With PBE+D3(BJ), we obtain for Zn4AsI5 [I4/mmm] a volume of 30.0 Å³/atom.

Calculations on WHfO$_{5}$ [Pm] (+1.2% shear strain between [010] and [001]) with r2SCAN meta-GGA yield a directionally averaged hole effective mass (harmonic mean) of 2.216 m0, a strain-induced change in total energy of 0.069 meV per atom and a shearing stress (τ) of 0.531 GPa.

Calculations on ordered AgGa$_{0.5}$Al$_{1.5}$ [Pmmm] (at 3 GPa) with DFT (PBE) yield a volume of 19.0 Å³/atom.

Calculations on LaRh3Ga2 [P6/mmm] (+2% biaxial strain in the (0001) plane) with DFT (PBE) (remark: doubtful: the k-mesh, or the interpolation on it, may be too coarse) yield an electronic DOS in a window of about ±0.2 eV centered on the Fermi energy of 0.548 states/eV per atom.

With DFT (PBEsol), we obtain for rock-salt NbC an electronic DOS in a window of about ±0.2 eV centered on the Fermi energy of 0.360 states/eV per atom and a mean magnitude of the group velocity on the Fermi surface of 8.181 10⁵ m/s.

With WC, we obtain for ScGaCu$_{2}$O$_{4}$ [P$\bar{3}$m1] (on the lattice of Cu2GaAlO4) a calculated bandgap of 1.32 eV.

Calculations on ordered Cs$_{0.5}$Li$_{0.5}$Se [P6$_{3}$/mmc] with DFT (PBEsol) yield a volume of 30.6 Å³/atom.

With DFT (PBEsol), we obtain for GeZr$_{2}$SiO$_{8}$ [I$\bar{4}$] an enthalpy of formation of -2.95 eV/atom.